Q: What does r²SCAN give for Cs3PO4 (Pnma)?
A: The EFG tensor eigenvalue Vzz for P is -0.47 ×10²¹ V/m² and the ηQ(P) is 0.84.

Task: estimate the r2SCAN+rVV10 result for BaAu2Bi2 (I4/mmm).
Answer: EFG tensor eigenvalue Vzz for Ba 6.43 ×10²¹ V/m², ηQ(Ba) 0.00, unsigned quadrupole coupling constant (QCC) of Ba 36.7 MHz, frequency of the uppermost Ba NQR line 18.3 MHz, EFG tensor eigenvalue Vzz for Bi -47.5 ×10²¹ V/m² and ηQ(Bi) 0.00

Task: estimate the r²SCAN result for Pt2V5Ti (P-4m2).
Answer: EFG tensor eigenvalue Vzz for Ti 2.98 ×10²¹ V/m², ηQ(Ti) 0.00, unsigned quadrupole coupling constant (QCC) of Ti 17.8 MHz and frequency of the uppermost Ti NQR line 3.82 MHz

Q: What does r²SCAN give for Ti2YSi4 (Immm)?
A: The EFG tensor eigenvalue Vzz for Y is 1.65 ×10²¹ V/m², the ηQ(Y) is 0.27, the EFG tensor eigenvalue Vzz for Ti is -2.47 ×10²¹ V/m², the ηQ(Ti) is 0.79, the unsigned quadrupole coupling constant (QCC) of Ti is 14.7 MHz and the frequency of the uppermost Ti NQR line is 2.95 MHz.

Task: estimate the r²SCAN result for InCuMg2 (P6_3/mmc).
Answer: EFG tensor eigenvalue Vzz for Mg -0.43 ×10²¹ V/m², ηQ(Mg) 0.00, unsigned quadrupole coupling constant (QCC) of Mg 2.05 MHz, frequency of the uppermost Mg NQR line 0.614 MHz, EFG tensor eigenvalue Vzz for Cu 0.77 ×10²¹ V/m² and ηQ(Cu) 0.00

Q: What does r²SCAN give for KCa12Si4O18(SO4)2F (R-3m)?
A: The EFG tensor eigenvalue Vzz for K is 1.60 ×10²¹ V/m², the ηQ(K) is 0.00, the unsigned quadrupole coupling constant (QCC) of K is 2.33 MHz, the frequency of the uppermost K NQR line is 1.16 MHz, the EFG tensor eigenvalue Vzz for S is 0.98 ×10²¹ V/m² and the ηQ(S) is 0.00.

Task: estimate the r2SCAN+rVV10 result for Ba3In2SnBi6 (P-3m1).
Answer: EFG tensor eigenvalue Vzz for Bi 69.0 ×10²¹ V/m², ηQ(Bi) 0.40, unsigned quadrupole coupling constant (QCC) of Bi 704 MHz and frequency of the uppermost Bi NQR line 116 MHz

Task: estimate the r²SCAN result for RhNiNb6 (Pm-3).
Answer: EFG tensor eigenvalue Vzz for Nb 11.4 ×10²¹ V/m², ηQ(Nb) 0.32, unsigned quadrupole coupling constant (QCC) of Nb 87.9 MHz, frequency of the uppermost Nb NQR line 14.5 MHz, EFG tensor eigenvalue Vzz for Ni 0.00 ×10²¹ V/m² and EFG tensor eigenvalue Vzz for Rh 0.00 ×10²¹ V/m²

Q: What does r²SCAN give for MoSc4Si3 (I4/mcm)?
A: The EFG tensor eigenvalue Vzz for Sc is -2.53 ×10²¹ V/m², the ηQ(Sc) is 0.64, the unsigned quadrupole coupling constant (QCC) of Sc is 13.5 MHz, the frequency of the uppermost Sc NQR line is 2.76 MHz, the EFG tensor eigenvalue Vzz for Mo is -7.65 ×10²¹ V/m² and the ηQ(Mo) is 0.00.

Q: What does r²SCAN give for Sn5Y8Sb (I-4)?
A: The EFG tensor eigenvalue Vzz for Sb is 9.48 ×10²¹ V/m², the ηQ(Sb) is 0.00, the unsigned quadrupole coupling constant (QCC) of Sb is 125 MHz and the frequency of the uppermost Sb NQR line is 37.4 MHz.

Q: What does r²SCAN give for IrSc2YO8 (Cmmm)?
A: The EFG tensor eigenvalue Vzz for Y is -16.2 ×10²¹ V/m², the ηQ(Y) is 0.81, the EFG tensor eigenvalue Vzz for Sc is -2.12 ×10²¹ V/m², the ηQ(Sc) is 0.33, the unsigned quadrupole coupling constant (QCC) of Sc is 11.3 MHz and the frequency of the uppermost Sc NQR line is 2.39 MHz.

Task: estimate the r2SCAN+rVV10 result for SnAgSrTe3 (P2_1/m).
Answer: EFG tensor eigenvalue Vzz for Ag 2.21 ×10²¹ V/m², ηQ(Ag) 0.54, EFG tensor eigenvalue Vzz for Sr 1.81 ×10²¹ V/m², ηQ(Sr) 0.08, unsigned quadrupole coupling constant (QCC) of Sr 13.3 MHz and frequency of the uppermost Sr NQR line 2.22 MHz

Q: What does r²SCAN give for Zn9Ni4Sc11 (Cmmm)?
A: The EFG tensor eigenvalue Vzz for Ni is 7.24 ×10²¹ V/m², the ηQ(Ni) is 0.62, the unsigned quadrupole coupling constant (QCC) of Ni is 28.4 MHz and the frequency of the uppermost Ni NQR line is 15.1 MHz.

Task: estimate the r2SCAN+rVV10 result for BiF3 (Imm2).
Answer: EFG tensor eigenvalue Vzz for Bi -19.2 ×10²¹ V/m², ηQ(Bi) 0.06, unsigned quadrupole coupling constant (QCC) of Bi 196 MHz and frequency of the uppermost Bi NQR line 32.7 MHz

Q: What does r²SCAN give for ZnRh3Ti2 (P-3m1)?
A: The EFG tensor eigenvalue Vzz for Zn is 0.30 ×10²¹ V/m², the ηQ(Zn) is 0.00, the unsigned quadrupole coupling constant (QCC) of Zn is 0.872 MHz and the frequency of the uppermost Zn NQR line is 0.262 MHz.

Q: What does r²SCAN give for Sr2MgCuZn2 (Ibam)?
A: The EFG tensor eigenvalue Vzz for Sr is -3.12 ×10²¹ V/m², the ηQ(Sr) is 0.07, the unsigned quadrupole coupling constant (QCC) of Sr is 23.0 MHz, the frequency of the uppermost Sr NQR line is 3.83 MHz, the EFG tensor eigenvalue Vzz for Mg is 1.34 ×10²¹ V/m² and the ηQ(Mg) is 0.38.

Task: estimate the r2SCAN+rVV10 result for Zr2Br3Cl3 (Pm).
Answer: EFG tensor eigenvalue Vzz for Zr -13.3 ×10²¹ V/m², ηQ(Zr) 0.10, unsigned quadrupole coupling constant (QCC) of Zr 56.7 MHz and frequency of the uppermost Zr NQR line 17.0 MHz

Q: What does r²SCAN give for Sc4As2TeSe (P2/m)?
A: The EFG tensor eigenvalue Vzz for Te is 1.90 ×10²¹ V/m², the ηQ(Te) is 0.53, the EFG tensor eigenvalue Vzz for Se is 1.84 ×10²¹ V/m² and the ηQ(Se) is 0.63.

Task: estimate the r2SCAN+rVV10 result for VIn2Te4 (P-3m1).
Answer: EFG tensor eigenvalue Vzz for In -8.61 ×10²¹ V/m², ηQ(In) 0.00, unsigned quadrupole coupling constant (QCC) of In 161 MHz, frequency of the uppermost In NQR line 26.8 MHz, EFG tensor eigenvalue Vzz for V 2.06 ×10²¹ V/m² and ηQ(V) 0.00

Task: estimate the r²SCAN result for Ga2Ti3Zr3Si (P-62m).
Answer: EFG tensor eigenvalue Vzz for Si -0.91 ×10²¹ V/m² and ηQ(Si) 0.05

Q: What does r²SCAN give for AgZr3 (Pm-3n)?
A: The EFG tensor eigenvalue Vzz for Zr is 12.1 ×10²¹ V/m², the ηQ(Zr) is 0.00, the unsigned quadrupole coupling constant (QCC) of Zr is 51.4 MHz, the frequency of the uppermost Zr NQR line is 15.4 MHz and the EFG tensor eigenvalue Vzz for Ag is 0.00 ×10²¹ V/m².

Q: What does r²SCAN give for CaAuZn (Pnma)?
A: The EFG tensor eigenvalue Vzz for Ca is 0.79 ×10²¹ V/m², the ηQ(Ca) is 0.15, the unsigned quadrupole coupling constant (QCC) of Ca is 0.782 MHz, the frequency of the uppermost Ca NQR line is 0.167 MHz, the EFG tensor eigenvalue Vzz for Zn is 2.76 ×10²¹ V/m² and the ηQ(Zn) is 0.45.

Q: What does r2SCAN+rVV10 give for RhCdTlCl6 (P312)?
A: The EFG tensor eigenvalue Vzz for Cl is 16.8 ×10²¹ V/m², the ηQ(Cl) is 0.76, the unsigned quadrupole coupling constant (QCC) of Cl is 33.1 MHz and the frequency of the uppermost Cl NQR line is 18.1 MHz.

Task: estimate the r²SCAN result for CuMg4La (Pmma).
Answer: EFG tensor eigenvalue Vzz for La 4.71 ×10²¹ V/m², ηQ(La) 0.88, unsigned quadrupole coupling constant (QCC) of La 23.5 MHz, frequency of the uppermost La NQR line 4.61 MHz, EFG tensor eigenvalue Vzz for Cu 1.68 ×10²¹ V/m² and ηQ(Cu) 0.22

Q: What does r²SCAN give for ScGd3O (Pm-3m)?
A: The EFG tensor eigenvalue Vzz for Gd is -13.9 ×10²¹ V/m², the ηQ(Gd) is 0.59, the unsigned quadrupole coupling constant (QCC) of Gd is 427 MHz, the frequency of the uppermost Gd NQR line is 226 MHz, the EFG tensor eigenvalue Vzz for Sc is 0.03 ×10²¹ V/m² and the EFG tensor eigenvalue Vzz for O is 0.39 ×10²¹ V/m².

Task: estimate the r2SCAN+rVV10 result for UCaBa2S6 (P2_1/c).
Answer: EFG tensor eigenvalue Vzz for Ba -4.34 ×10²¹ V/m², ηQ(Ba) 0.38, unsigned quadrupole coupling constant (QCC) of Ba 24.8 MHz, frequency of the uppermost Ba NQR line 12.7 MHz, EFG tensor eigenvalue Vzz for Ca 0.45 ×10²¹ V/m² and ηQ(Ca) 0.69

Q: What does r²SCAN give for LaYIn (P63/mmc)?
A: The EFG tensor eigenvalue Vzz for La is 7.65 ×10²¹ V/m², the ηQ(La) is 0.00, the unsigned quadrupole coupling constant (QCC) of La is 38.1 MHz, the frequency of the uppermost La NQR line is 8.16 MHz, the EFG tensor eigenvalue Vzz for Y is 1.59 ×10²¹ V/m² and the ηQ(Y) is 0.00.

Task: estimate the r²SCAN result for Ga3InCu4Y2 (P-4m2).
Answer: EFG tensor eigenvalue Vzz for Y 3.15 ×10²¹ V/m², ηQ(Y) 0.15, EFG tensor eigenvalue Vzz for In -7.68 ×10²¹ V/m², ηQ(In) 0.00, unsigned quadrupole coupling constant (QCC) of In 143 MHz and frequency of the uppermost In NQR line 23.9 MHz

Q: What does r2SCAN+rVV10 give for Ga2CdTe2Se2 (C2)?
A: The EFG tensor eigenvalue Vzz for Cd is -2.97 ×10²¹ V/m², the ηQ(Cd) is 0.60, the EFG tensor eigenvalue Vzz for Te is -25.8 ×10²¹ V/m², the ηQ(Te) is 0.72, the EFG tensor eigenvalue Vzz for Se is -19.0 ×10²¹ V/m² and the ηQ(Se) is 0.62.

Task: estimate the r2SCAN+rVV10 result for SnInSe (P-3m1).
Answer: EFG tensor eigenvalue Vzz for In -8.99 ×10²¹ V/m², ηQ(In) 0.00, unsigned quadrupole coupling constant (QCC) of In 168 MHz, frequency of the uppermost In NQR line 28.0 MHz, EFG tensor eigenvalue Vzz for Sn 3.75 ×10²¹ V/m² and ηQ(Sn) 0.00

Q: What does r2SCAN+rVV10 give for BeIBr (Ima2)?
A: The EFG tensor eigenvalue Vzz for Be is 0.04 ×10²¹ V/m², the ηQ(Be) is 0.39, the unsigned quadrupole coupling constant (QCC) of Be is 0.051 MHz, the frequency of the uppermost Be NQR line is 0.026 MHz, the EFG tensor eigenvalue Vzz for I is -34.9 ×10²¹ V/m² and the ηQ(I) is 0.34.

Q: What does r2SCAN+rVV10 give for AgMgGaSe3 (Cm)?
A: The EFG tensor eigenvalue Vzz for Ag is -2.59 ×10²¹ V/m², the ηQ(Ag) is 0.74, the EFG tensor eigenvalue Vzz for Mg is -0.51 ×10²¹ V/m², the ηQ(Mg) is 0.93, the unsigned quadrupole coupling constant (QCC) of Mg is 2.47 MHz and the frequency of the uppermost Mg NQR line is 0.661 MHz.